DFT results

crystal, space group, method, remark, ΔE_mix vs. R-3 PbSnO3 and R-3 SrSnO3 [meV atom⁻¹]
SrPbSn2O6 (strontium lead tin oxide), R3, DFT-PBEsol, doubtful: the cell and its end members may not have kept one structure, 5.299